Calculations on the neutral oxygen vacancy in red copper oxide (space group Pn-3m) (24-atom cell, O-rich growth conditions) with r²SCAN+D3(BJ) yield a ΔE_f of 2.43 eV. Calculations on the (10-10) surface of lutetium monosulfide (space group P63/mmc) (slab thickness = 18.8 Å) with PBEsol (remark: doubtful) yield a N(E_F) of 0.681 states/eV per atom. With PBEsol, we obtain for the neutral nitrogen vacancy (next to 2 Al and 4 Sc) in ScAlN2 (space group Pmmm) (+1.6% biaxial strain in the (100) plane (cubic {110}), 64-atom supercell) a computed maximum bandgap in the neighbourhood of the Fermi energy of 0.321 eV and a computed HOMO-LUMO energy gap ΔE_HL of 0.000 eV. Calculations on the (100) surface of lanthanum copper oxysulfide (space group P4/nmm) (slab thickness = 4.0 Å) with PBEsol+U+D3 yield a computed smallest valence-to-conduction band gap at the same k-point of 1.851 eV. Measurements on bulk LaCuOS (ZrCuSiAs type, P4/nmm) find a band gap of 3.1 eV. Calculations on the (11-20) surface of CsLuS2 (space group R-3m) (slab thickness = 8.1 Å) with RPBE (remark: doubtful: it includes the strain energy of another functional's geometry) yield a γ_surf of 0.28 J/m2. With PBE, we obtain for B2NP (space group P3m1) an a of 2.897 Å, a c of 4.871 Å, a mass density of 3.124 g/cc, an average nearest-neighbor distance of 1.700 Å and a shortest nearest-neighbor distance of 1.601 Å. With rev-vdW-DF2, we obtain for a 2D form of NbWSe4 (space group Cm) (number of layers: 1) an E_vac − E_F of 5.47 eV. Calculations on a neutral La vacancy in L12 LaSn3 (space group Pm-3m) (32-atom cell, La-rich) with PBEsol yield a ΔE_f of 2.71 eV. Calculations on Ge2SiC (space group P3m1) with WC yield an electronic density of states near the Fermi level (within about 0.2 eV) of 0.151 states/eV per atom and a ⟨v_F⟩ of 4.401 10⁵ m/s. Calculations on the neutral sulfur vacancy (next to 4 Mo) in Mo6SbS8 (space group R-3) (calculated in a cell of 30 atoms) with GFN1-xTB (tight binding) yield an electronic density of states near the Fermi level (within about 0.4 eV) of 0.665 states/eV per atom. With r²SCAN+D3(BJ), we obtain for nitrogen incorporated on the oxygen sublattice (site 6 of 6) in MgSnGeO5 (space group Amm2) (1/30 substitution) a net spin magnetization integrated over the cell of 1 μB and a largest local magnetic moment (spin contribution) of 0.670 μB. Calculations on NiCuAl (space group P3m1) with EAM (force field) (remark: doubtful: it relaxed to a cell whose proportions differ from the given one's by over 8%) yield a mean atomic volume of 13.1 Å³ per atom.